- In₂Cd₂PtRhLi₂ (space group No. 115): DFT (r2SCAN) imaginary part of the dielectric constant due to interband transitions at 3 eV 9.5, imaginary part of the dielectric constant due to interband transitions at 5 eV 5.3
- lanthanum platinum gold silicide (La₂Pt₄AuSi₃) (space group No. 115): DFT (r2SCAN) imaginary part of the dielectric constant due to interband transitions at 0.5 eV 64, imaginary part of the dielectric constant due to interband transitions at 0.75 eV 48, imaginary part of the dielectric constant due to interband transitions at 1 eV 34, imaginary part of the dielectric constant due to interband transitions at 1.25 eV 22, imaginary part of the dielectric constant due to interband transitions at 1.5 eV 16, imaginary part of the dielectric constant due to interband transitions at 2 eV 12
- MnAl2 (space group Pnma): DFT (r2SCAN) imaginary part of the dielectric constant due to interband transitions at 0.5 eV 62, imaginary part of the dielectric constant due to interband transitions at 0.75 eV 46, imaginary part of the dielectric constant due to interband transitions at 1 eV 36, imaginary part of the dielectric constant due to interband transitions at 1.25 eV 36, imaginary part of the dielectric constant due to interband transitions at 1.5 eV 30, imaginary part of the dielectric constant due to interband transitions at 2 eV 24
- strontium rhodium oxide (SrRhO₃) (space group No. 140): DFT (r2SCAN) imaginary part of the dielectric constant due to interband transitions at 3 eV 3.8, imaginary part of the dielectric constant due to interband transitions at 5 eV 6.3